First-principles data

At the HSE06 level, Sb substituting for Sn in Zr5Sn3 (space group P63/mcm) (1 in 12) shows an electronic DOS in a window of about ±0.4 eV centered on the Fermi energy of 0.464 states/eV per atom. At the r2SCAN level, Zn_{Cu} in ordered CuGa₀.₅Al₀.₅S₂ (space group No. 121) (dopant: Zn, 10%) shows a lattice parameter along the a axis of 5.306 Å, a unit-cell edge length c of 10.64 Å, a ⟨dNN⟩ (dopant site, 4-fold coordination) of 2.330 Å and a relative variation of the volume per atom of 1.611 %. According to SOGGA11, IrCa₄O₆ (space group No. 167) has a computed width of the largest electronic gap close to EF of 2.718 eV and a computed energy gap between occupied and unoccupied states of 0.000 eV. At the HSE06 level, SnC6Si (space group I-4) shows a computed band gap Eg of 2.32 eV. According to HSE06, Ge_{Ga} in Ga₂Sc₆N (space group No. 225) (1 in every 8 substituted) has an electronic DOS in a window of about ±0.4 eV centered on the Fermi energy of 0.721 states/eV per atom. According to LDA, the (0001) surface of Fe (space group R-3m) (3.9 Å film) has an electronic DOS in a window of about ±0.2 eV centered on the Fermi energy of 1.969 states/eV per atom. At the TASK level, Cd_{Al} (2-fold site) in Al₅Rh (space group No. 140) (1 in every 20 substituted) shows an electronic DOS in a window of about ±0.4 eV centered on the Fermi energy of 0.275 states/eV per atom. According to LAK, Cu3Au-type Pt₃V has an electronic DOS in a window of about ±0.4 eV centered on the Fermi energy of 0.791 states/eV per atom, a spin polarization near the Fermi level of 49.57 % and a largest atomic spin magnetic moment of 1.684 μB. Experimentally, Pt3V (phase not stated) has an ordered moment of 1 μB (for V, 1.7 K, atomically ordered). At the r2SCAN+D3(BJ) level, Al_{Si} (next to 2 Hf, 2 Mo and 2 Pt) in Pt₄MoHfSi₆ (space group No. 6) (1 in every 12 substituted) shows an electronic DOS in a window of about ±0.4 eV centered on the Fermi energy of 0.291 states/eV per atom. At the rVV10 level, Ga_{Sn} in SnCdS₂ (space group No. 123) (1 in every 8 substituted) shows an energy of substitution of 0.10 eV. According to PBEsol, AgAu₄ (space group No. 139) has an electronic DOS in a window of about ±0.4 eV centered on the Fermi energy of 0.251 states/eV per atom. According to r2SCAN, Nb4VW3 (space group Cmmm) has a mean atomic volume of 16.5 Å3/atom. At the vdW-DF2 level, H substituting for Ge (site 2 of 5) in Si6CGe5 (space group Pm) (1 in 20) shows an electronic DOS in a window of about ±0.4 eV centered on the Fermi energy of 0.144 states/eV per atom. According to HSE06, the (100) surface of FrCdP (space group P4/nmm) (6.7 Å film) has an electron affinity of 2.57 eV. At the r2SCAN level, the (010) surface of ZrTi2Nb6 (space group C2/m) (6.9 Å film) shows an electronic DOS in a window of about ±0.2 eV centered on the Fermi energy of 1.309 states/eV per atom. At the r2SCAN+rVV10 level, RuNiLaGe₂ (space group No. 119) shows an electronic DOS in a window of about ±0.2 eV centered on the Fermi energy of 0.509 states/eV per atom.